Simulation summary

At the r²SCAN ΔSCF on r²SCAN+rVV10 geometries level, a surface N atom (bonded to 2 H and Si, and to Al of the adsorbate; 0.9 Å below the adsorbate-free surface's top heavy atom) beside intact adsorbed AlMe2(OiPr) on amorphous Si3N4 with areal densities of 4.3 × 10¹⁴ NH2/cm² and 4.3 × 10¹⁴ NH/cm² (coverage 0.86 per nm²) (remark: its lab check passed, but had no case like this; one small patch, and a learned potential made the glass; the surface is metastable, as it has a lower form) shows a N 1s binding energy (referenced to the vacuum level of the adsorbate-free surface, calibrated to one measured line) of 403.43 eV, an E_B(N 1s) − E_B(substrate N 1s) of 2.41 eV, an initial-state N 1s chemical shift referenced to the substrate signal of 1.71 eV and a final-state component of the N 1s CLS (referenced to the substrate line) of 0.70 eV.
At the HSE06 ΔSCF on r²SCAN+rVV10 geometries level, an N atom (in a molecule with no bond to the surface; bonded to 2 C and Hf; one of 4 alike) of intact adsorbed Hf(NEtMe)4 on α-cristobalite SiO2(101) surface with 4.9 single silanol groups per nm² (coverage 0.61 per nm²) (remark: its lab check passed, but had no case like this; at best metastable, as a reacted form is lower) shows a N 1s binding energy (referenced to the vacuum level of the adsorbate-free surface, calibrated to one measured line) of 403.00 eV.
At the PBEsol ΔSCF on r²SCAN+rVV10 geometries level, an N atom (bonded to 2 C, and to Zn of the surface) of intact adsorbed pyridine on amorphous InGaZnO4 with 6.9 OH per nm² (coverage 0.86 per nm²) (remark: its lab check passed, but had no case like this; one small patch, and a learned potential made the glass; the surface is metastable, as it has a lower form; a bond of the surface opens) shows a N 1s binding energy (referenced to the vacuum level of the adsorbate-free surface, calibrated to one measured line) of 404.67 eV.
At the r²SCAN ΔSCF on r²SCAN+rVV10 geometries level, an N atom (in C2H6N; bonded to 2 C, and to Ti of the surface) of the adsorbed product of the step SiMe3(NMe2) → SiMe3* + NMe2* on pristine TiN (100) facet (coverage 0.86 per nm²) (remark: its lab check passed, but had no case like this; the product may have lower forms; the hole is probably overscreened in this small cell) shows a BE(N 1s) relative to the Fermi edge with single-line experimental calibration of 397.98 eV, an E_B(N 1s) − E_B(substrate N 1s) of 0.76 eV and a final-state component of the N 1s CLS (referenced to the substrate line) of 1.06 eV.
At the PBEsol ΔSCF on r²SCAN+rVV10 geometries level, an N atom (in C9H24HfN3; bonded to 2 C and Hf; one of 3 alike) of the adsorbed product of the step N-H* + Hf(NEtMe)4 → N-Hf(NEtMe)3* + HNEtMe on (10-10) surface of AlN with one NH2 group bound to each outermost aluminum atom and one hydrogen atom to each outermost nitrogen atom (coverage 1.08 per nm²) (remark: its lab check passed, but had no case like this; the product may have lower forms) shows a N 1s binding energy (referenced to the vacuum level of the adsorbate-free surface, calibrated to one measured line) of 401.35 eV and an E_B(N 1s) − E_B(substrate N 1s) of 0.41 eV.
According to r²SCAN ΔSCF on r²SCAN+rVV10 geometries, an N atom (in N2; bonded to N) of reacted N2O (split into N2 (on Ti) and O (on Si and Ti)) on clean C54 TiSi2(001) surface (coverage 0.64 per nm²) (remark: its lab check passed, but had no case like this; the thin slab distorts; the surface is metastable, as it has a lower form; other products may be lower) has a BE(N 1s) relative to the Fermi edge with single-line experimental calibration of 398.90 eV.
According to PBEsol ΔSCF on r²SCAN+rVV10 geometries, an N atom (bonded to 2 C, and to Si of the surface) of intact adsorbed pyridine on F/Si(100)-(2×1) (1 ML, one F per dimer atom) (coverage 0.85 per nm²) (remark: at best metastable, as a reacted form is lower; less sure, as electrons probably drifted into a level that the hole pulls down) has a N 1s binding energy (referenced to the vacuum level of the adsorbate-free surface, calibrated to one measured line) of 406.70 eV.
At the PBEsol ΔSCF on r²SCAN+rVV10 geometries level, an N atom (in C8H24N4Ta; bonded to 2 C and Ta; N-C 1.44 Å, N-Ta 2.07 Å) of reacted Ta(NMe2)5 (split into C8H24N4Ta (on Ru) and C2H6N (on Ru)) on bare (0001)-oriented ruthenium surface (coverage 0.99 per nm²) (remark: its lab check passed, but had no case like this; other products may be lower; the hole is probably overscreened in this small cell; a charge-transfer final state, so the main line may lie higher) shows a BE(N 1s) relative to the Fermi edge with single-line experimental calibration of 398.13 eV.
According to RPBE ΔSCF on r²SCAN+rVV10 geometries, an N atom (bonded to 2 H, and to Si and Co of the surface) of intact adsorbed NH2 on uncovered (111) face of CoSi2 with a terminal silicon–cobalt–silicon trilayer (coverage 0.91 per nm²) (remark: its lab check passed, but had no case like this) has a BE(N 1s) relative to the Fermi edge with single-line experimental calibration of 398.74 eV.
At the r²SCAN ΔSCF on r²SCAN+rVV10 geometries level, GaN(0001), with H on three in four of the top Ga atoms (remark: its lab check passed, but had no case like this; the slab has an unscreened polarization field) shows a N 1s core-level binding energy of an interior atom about 4 Å below the surface (relative to vacuum, calibrated against one experimental peak) of 402.84 eV.
According to r²SCAN ΔSCF on r²SCAN+rVV10 geometries, an N atom (bonded to H and 2 C, and to W of the surface) of intact adsorbed pyrrole on bare (110)-oriented tungsten surface (coverage 0.88 per nm²) (remark: its lab check passed, but had no case like this) has a BE(N 1s) relative to the Fermi edge with single-line experimental calibration of 399.84 eV.
According to LAK ΔSCF on r²SCAN geometries, the mean line of the regular N atoms inside the electrode in a stack of monoclinic HfO2(010) between TiN(001) electrodes with 7.5 more O per nm² (remark: one small model of the interface) has a N 1s XPS peak position in binding energy (E_F = 0, calibrated to one measured peak) of 397.00 eV.